DFT results

Calculations on copper(II) metasilicate (Pmma, No. 51) with PBEsol+SOC (remark: not the ground state) yield a largest on-site spin moment of 0.634 μB and a highest atom-resolved orbital moment m_L in absolute value of 0.070 μB.
Calculations on a neutral H interstitial in In3Ga5N8 (Cm) (32-atom cell, from the pure elements) with HSE06 hybrid DFT (remark: doubtful: it includes the strain energy of another functional's geometry) yield a formation energy E_f of 2.0 eV.
With WC, we obtain for Sb_Se in a sheet of I2Mg2Se (1 in 7) (remark: doubtful: it includes the strain energy of another functional's geometry) a substitutional energy of 3.2 eV.
Calculations on the (11-20) facet of α-N2SZr2 (7.2 Å film) with WC yield a computed E_g^dir of 0.851 eV.
Calculations on Zr2V3Ir (P63/mmc) with DFT (PBEsol) yield a volume per atom of 16 Å3/atom.
With r2SCAN meta-GGA, we obtain for the (101) facet of Au2RhSc3 (P4/mmm, No. 123) (9.4 Å film) a computed band-gap energy of 0.0 eV.
With DFT (PBEsol), we obtain for the (110) surface of InGaAlP3 (Cmc21) (3.9 Å film) an E_surf of 0.6 J/m2.
With r2SCAN meta-GGA, we obtain for the (100) surface of CaZn2GaSi (I-4m2) (8.0 Å film) a mean nearest-neighbor separation of 2.655 Å, a film thickness (nucleus to nucleus) of 6.654 Å and a minimum distance between any two atoms of 2.498 Å.